Computed values

half-monolayer (2×1) phase of O in triply coordinated sites on Mo(110), F atom (bonded to 3 Mo of the surface; one of 2 alike) of reacted F2 (split into 2 × F (on Mo)), coverage 0.89 per nm²
functional: RPBE ΔSCF on r²SCAN+rVV10 geometries
remark: not checked against measurements; other products may be lower
F 1s binding energy shift relative to F bonded to F in gas-phase F₂, after adding the work function of the adsorbate-free surface: -7.43 eV

low-cristobalite SiO₂ (101) facet terminated by single silanols at 4.9/nm², surface O atom (bonded to Si, and to Hf of the adsorbate; level with the adsorbate-free surface's top heavy atom; one of 2 alike) beside the adsorbed product of the step O-H* + O-HfCl3* → (O)2HfCl2* + HCl (earlier: HfCl4 binds at O-H and loses Cl as HCl), coverage 0.61 per nm²
functional: PBEsol ΔSCF on r²SCAN+rVV10 geometries
remark: its lab check passed, but had no case like this; the product may have lower forms
O 1s core-electron binding energy (CEBE) from the adsorbate-free substrate's vacuum level on a scale anchored to one measured line: 537.56 eV
O 1s binding energy shift relative to the substrate peak: -0.38 eV

clean CoO(100) surface, reaction Co* + Al(CH3)3(g) → [1 Al in Co's place, with 1 CH3 adsorbed]* + Co(CH3)2(g) at a top Co atom (originally bonded to 5 O), 1.42 nm² cell
functional: RPBE//r²SCAN+rVV10
remark: not checked against measurements
ΔE_conv: -0.12 eV

Al,Ti-codoped polar orthorhombic (Pca2_1) HfO₂ with Al on 6.25% and Ti on 3.12% of the cation sites and compensating vacancies on 1.56% of the O sites, stress-free, one quasi-random Hf29Al2TiO63 cell
functional: r²SCAN+rVV10
ECN of O: 3.3
d_mean(O), bond length: 2.100 angstrom

bare Ru(0001), NH3 adsorbed on a full inhibitor layer of butanethiol (bound by BuSH → C4H9S* + ½ H2; 5.7 per nm²), 1.57 nm² cell
functional: r²SCAN+rVV10
remark: this method missed its lab check on layers' densities and losses; includes a rearrangement of the surface
molecular ΔE_ads (negative for binding): -0.12 eV

Si nitride Si-N bond cleavage by F⁻ (SiF₃-N(SiH₃)₂ cluster, water as solvent), 3 further explicit waters, etchant at 1 mol/L, associative path
functional: DLPNO-CCSD(T)/CBS//B3LYP-D4 plus ωB97M-V/SMD solvation
remark: this method missed its lab check; no saddle was found, so a constrained structure stands in for it; in ωB97M-V/SMD it lies below a neighboring minimum, so is no barrier from that side
free energy of the Si–F bond-forming transition state TS1 relative to the isolated reactants at 25 °C: 36.8 kJ/mol

RuH₂(PF₃)₄(ads) → RuH₂(PF₃)₃(ads) + PF₃(ads) on RuAl(100) with Al termination
functional: harmonic transition-state theory on r²SCAN+rVV10//rev-vdW-DF2
remark: the same calculation in rev-vdW-DF2 missed its lab check on barriers; only an estimate, as no saddle converged
log10 k_f(200 °C) in s⁻¹: 10.2
log10 k_f(300 °C) in s⁻¹: 10.8
log10 k_f(400 °C) in s⁻¹: 11.2
log10 of the reactive sticking coefficient at 300 °C: -1.2

stepped Rh(211) with one top-plane Rh atom replaced by Ti
functional: r²SCAN+rVV10 on rescaled rev-vdW-DF2 geometries
remark: the same calculation in rev-vdW-DF2 missed its lab check on pure metals; the slab may have a lower magnetic state
E_sub (Ti replacing Rh, solid Ti and Rh as references): -2.28 eV
E_seg (vs. equivalent site 4.5 Å deep, negative when this site is preferred): 0.09 eV

amorphous oxide of Ga and Zn in the atomic ratio 1:5, Zn atom (neighbours O at 1.87, 1.91 and 1.97 Å; nearest metal Ga at 2.88 Å; 2.3 Å from the defect) at an O vacancy (charge +2; the missing O was bonded to 1 Ga and 3 Zn; nearest metals Zn at 2.1 Å, Zn at 2.2 Å, Zn at 2.3 Å, Ga at 2.4 Å and Zn at 3.5 Å)
functional: HSE06 on r²SCAN geometries
remark: such values missed their lab check; a learned potential made the glass; includes a lasting rearrangement of the glass
QCC C_Q for Zn-67: 51.8 MHz
electric field gradient asymmetry parameter: 0.28

gaseous TiCl4(NH3), name: amminetetrachlorotitanium
functional: ωB97M-V without VV10//ωB97X-D3(BJ)
permanent dipole moment (PDM): 4.97 D

(Sr, Zr)-codoped w-GaN with Sr on 25% and Zr on 25% of cation sites, stress-free, one quasi-random Ga24Sr12Zr12N48 cell, single domain
functional: HSE06
remark: the same calculation in r2SCAN+rVV10 missed its lab check
piezoelectric modulus d33: 20.2 pm/V
piezoelectric modulus d31: -7.3 pm/V
piezoelectric modulus d15: -4.4 pm/V
effective d33,f of a film clamped by its substrate, along c: 11.57 pm/V

antipolar o-Hf₀.₅Zr₀.₅O₂ (Pbca) with 12.5% La cation substitution compensated by 3.12% vacancies on the O sublattice, stress-free, one quasi-random Hf14Zr14La4O62 cell
functional: HSE06 on r²SCAN+rVV10 geometries
remark: not checked against measurements
calculated bandgap (counting any defect levels): 5.3 eV

low-density amorphous structure of InGaZnO₄ at 5.24 grams per cubic centimetre, 13 O atoms (those within 4 Å of the defect) at an O vacancy holding one H (charge +1; as H on metal; the missing O was bonded to 1 In, 2 Ga and 1 Zn; nearest metals Ga at 2.0 Å, Ga at 2.0 Å, Zn at 2.1 Å, In at 2.4 Å and Zn at 3.7 Å)
functional: r2SCAN
remark: not checked against measurements; a learned potential made the glass; the structure isn't a minimum in HSE06; without the cell's charged background, about 0.2 eV higher per unit of positive charge
mean initial-state chemical shift in O 1s binding energy with respect to the same sites in the defect-free host: 0.20 eV

a-InGaZnO (In:Ga:Zn = 2:1:1), O atom (bonded to 3 In and 1 Ga at 1.87 to 2.34 Å), defect-free, quenched sample 6
functional: HSE06 on r²SCAN geometries
remark: such values missed their lab check; a learned potential made the glass
electric quadrupole coupling constant C_Q of the O-17 nucleus: -3.68 MHz

bixbyite In₂O₃(111) with a bridging hydroxyl coverage of 3.4 OH/nm², reaction O-H* + SnMe4 → O-SnMe3* + CH4 (first ligand exchange), 1.78 nm² cell
functional: rev-vdW-DF2//r²SCAN+rVV10
remark: not checked against measurements
adsorption energy before reaction (negative if bound): -0.56 eV
E(separated products) − E(separated reactants): -0.67 eV
reaction energy from separated reactants to separated products, best site found: -1.14 eV
ΔE_rxn from the separated reactants to the adsorbed products, prior to desorption: -0.85 eV
desorption energy of the gaseous product: 0.18 eV

the gas-phase dissociative ionization e⁻ + GaMe2(CH2tBu) → GaMe(CH2tBu) + CH3⁺ + 2 e⁻
functional: ωB97M-V//ωB97X-D3(BJ)
remark: not checked against measurements
0 K thermochemical threshold energy: 12.96 eV

amorphous In-Ga-Zn oxide (In:Ga:Zn = 3:1:1), In atom (bonded to 5 O; 3.78 Å from the defect) at an O vacancy holding two H (charge 0; as two H on metals; the missing O was bonded to 2 In and 2 Zn; nearest metals Zn at 1.9 Å, In at 2.2 Å, Zn at 2.5 Å, In at 2.5 Å and Zn at 3.0 Å)
functional: HSE06 on r²SCAN geometries
remark: such values missed their lab check, which had only other elements; a learned potential made the glass
C_Q(¹¹⁵In): 310 MHz

α-Al₂O₃ in R3̄c, selenium dopant on an oxygen site (Se_O), net spin 0 μB at charge +2 and 1 μB at charge +1
functional: HSE06
remark: one charge is never the lowest (negative U); a lower electronic state was found; one vibration describes it poorly; such barriers missed their lab check, and real ones can be far lower
classical e⁻ capture barrier (CCD curve crossing, q_initial = +2): 2.09 eV
activation barrier for capture of an electron at charge +2, Marcus model: 1.12 eV
classical barrier for hole capture at charge state +1 (configuration-coordinate diagram): 0.01 eV
Marcus barrier for hole capture in charge state +1: 0.00 eV

reaction Co(CH3C(O)CHC(CH2)O)(acac)* → Co(acac)* + CH3C(O)CHC(CH2)O* on Al/Co-terminated CoAl(110), acac: acetylacetonate
functional: RPBE//rev-vdW-DF2
remark: this method puts whole depositions too far uphill; the program warned about an electronic state
energy of reaction with all species adsorbed separately: -0.25 eV

bare Ru(0001) versus methylated amorphous SiO₂ (a model of SiOCH), with 2.8 Si-CH₃ and 1.4 OH per nm², initial uptake of RuO4 after the inhibitor iodoethane (100 Pa; a full layer wherever it stays), precursor at 10 Pa
functional: transition-state theory on rev-vdW-DF2//r²SCAN+rVV10 (no better than guessing on published processes)
remark: this method missed its lab check on sticking probabilities; first steps on ideal surfaces, not a film's selectivity; one patch of a glass that a learned potential made; the slab may have a lower form; this approach missed its lab check on selectivity; uptake on Ru(0001) may be too high; uptake on SiOCH may be too low
log10(R_Ru(0001)/R_SiOCH) for uptake at 150 °C: 13.8
log10(R_Ru(0001)/R_SiOCH) for uptake at 250 °C: 11.9
log10(R_Ru(0001)/R_SiOCH) for uptake at 350 °C: 10.6

ordered Hf₀.₅Zr₀.₅O₂ in Pc, aluminum dopant on a hafnium site (Al_Hf), polar orthorhombic phase, Hf and Zr in alternate (001) planes, charge +1, spin 1, about C1 symmetry, nucleus: Hf with 7 O at 2.02 to 2.23 Å, 3.73 Å from the atom with the most spin
functional: HSE06
remark: a lower, rearranged state exists; the isotropic part lacks core polarization
isotropic hyperfine coupling constant of ¹⁷⁷Hf: -12.8 MHz
dipolar ¹⁷⁷Hf hyperfine coupling constant T (A∥ = a_iso + 2T): -0.31 MHz

RuCl₄ on CsCl-type RuSi(110) terminated by both Ru and Si
functional: rev-vdW-DF2
remark: this method missed its lab check on binding energies
adsorption free energy in the harmonic approximation at 200 °C and 10 Pa: -2.91 eV
adsorption free energy in the harmonic approximation at 300 °C and 10 Pa: -2.62 eV
adsorption free energy in the harmonic approximation at 400 °C and 10 Pa: -2.34 eV

Si in Fd-3m, ordered alloy with Be on 1 of 16 Si sites, neutral Si15Be cell of symmetry F-43m
functional: PBEsol
lattice constant a_avg expressed for the parent unit cell: 5.393 angstrom

vapor-phase ligand metathesis of Zn(CH₃)₂ with AlH₃ giving ZnH(CH₃) and AlH₂(CH₃)
functional: PBE0-D3(BJ)//ωB97X-D3(BJ)
remark: not checked against measurements
enthalpy of reaction at 298 K: -17.4 kJ/mol

amorphous In-Ga oxide (In:Ga = 2:1), O atom (bonded to 1 In and 3 Ga; 2.69 Å from the defect) at interstitial H (charge +1; as a hydroxyl; nearest metals Ga at 2.5 Å, Ga at 2.6 Å, In at 2.7 Å, In at 2.8 Å and In at 2.9 Å)
functional: r2SCAN
remark: not checked against measurements; a learned potential made the glass; without the cell's charged background, about 0.2 eV higher per unit of positive charge; with the core hole its sign may differ
O 1s binding energy shift in the initial-state approximation, relative to the O mean in the pristine film: 0.46 eV
O 1s binding energy shift without final-state effects, relative to the same atom in the absence of the defect: -0.01 eV

zinc-blende ZnTe, silicon interstitial (Siᵢ)
functional: r²SCAN+rVV10 with HSE06 band edges
remark: a lower state may be missing; spin-orbit coupling matters here, and is left out
charge-state transition level (2+/0) referenced to the VBM: 1.15 eV
charge-state transition level (2+/0) under the CBM: 1.17 eV

the gas-phase dissociative electron attachment e⁻ + NbOF2 → NbOF⁻ + F
functional: PBE0-D3(BJ)//ωB97X-D3(BJ)
remark: not checked against measurements; a ground state's spin is unsure
0 K thermochemical threshold energy: 4.78 eV

polar orthorhombic (Pca21) HfO2 with uncompensated vacancies on 1.56% of the O sites, stress-free, Hf32O63 cell, uniform polarization reversal with the polar and spacer layers swapping roles
functional: HSE06 on r²SCAN+rVV10 geometries
remark: another path to the same state is lower
calculated bandgap (at the transition state): 2.9 eV

the gas-phase dissociative ionization e⁻ + CH3CF=CH2 → CH3CFCH⁺ + H + 2 e⁻, parent molecule: 2-fluoropropene
functional: PBE0-D3(BJ)//ωB97X-D3(BJ)
0 K thermochemical threshold energy: 13.77 eV

Ir(CH₂CHCH₂)₂(CH₂CHCH)* dissociation into Ir(CH₂CHCH₂)₂* and CH₂CHCH* on the Al/Ir-terminated IrAl(110) surface
functional: harmonic transition-state theory on r²SCAN+rVV10//rev-vdW-DF2
remark: the same calculation in rev-vdW-DF2 missed its lab check on barriers
log10 k_f(200 °C) in s⁻¹: 6.7
log10 k_f(300 °C) in s⁻¹: 7.9
log10 k_f(400 °C) in s⁻¹: 8.7

C in Fd3̄m, nitrogen interstitial (Nᵢ), charge -1, no free-carrier scattering, 1e20 defects/cm³
functional: HSE06 (partly with r²SCAN force constants) + T-matrix and Boltzmann transport
remark: the same calculation in r2SCAN missed its lab check on dopants that give free carriers; from a small supercell, whose images affect the defect strongly
lattice thermal conductivity κ_L at 300 K with the defect modeled as a massless force-constant perturbation: 1190 W/mK

gas-phase dissociative ionization e⁻ + CrO2HEt → CrO2Et + H⁺ + 2 e⁻
functional: PBE0-D3(BJ)//ωB97X-D3(BJ)
remark: not checked against measurements; the double hybrid and the other functionals disagree
0 K thermochemical threshold energy: 15.66 eV